Simulation summary

HSE06 hybrid DFT predicts that monoclinic IrCaO₄ (space group P2₁/c, monoclinic) has a density of states within about 0.4 eV of the Fermi level of 0.123 states/eV per atom, a spin polarisation near the Fermi level of 91.20 % and a largest spin moment on one atom of 0.422 μB.
rev-vdW-DF2 predicts that silver at the iridium position in tetragonal AlGa₄Ir (space group I4/mcm, tetragonal) (25% Ag doping) (remark: doubtful: the k-mesh, or the interpolation on it, may be too coarse) has a density of states within about 0.4 eV of the Fermi level of 0.327 states/eV per atom.
HSE06 hybrid DFT predicts that zinc at the silicon position in tetragonal La₂CaSi₂ (space group P4/mbm, tetragonal) (1/12 substitution) has a density of states within about 0.4 eV of the Fermi level of 0.408 states/eV per atom.
vdW-DF gives neutral iron on the cobalt site in cubic GaCoFeTi (space group F4̄3m, cubic) (simulation box of 32 atoms) a density of states within about 0.4 eV of the Fermi level of 0.574 states/eV per atom.
HSE06 hybrid DFT gives orthorhombic TiTa₃Si₄ (space group Cmc2₁, orthorhombic) a density of states within about 0.4 eV of the Fermi level of 0.393 states/eV per atom and an energy of mixing from TiSi and TaSi in the Pnma structure of -16.15 meV/atom.
HSE06 hybrid DFT gives zinc at the platinum position in fluorite-type Al₂Pt (1/8 substitution) a density of states within about 0.4 eV of the Fermi level of 0.325 states/eV per atom.
GGA-PBEsol gives trigonal Sc₂LaNO₂ (space group P3̄m1, trigonal) a density of states within about 0.4 eV of the Fermi level of 0.257 states/eV per atom.
r2SCAN meta-GGA predicts that ScHf3N4 (space group Pm-3m) has a density of states within about 0.4 eV of the Fermi level of 0.268 states/eV per atom.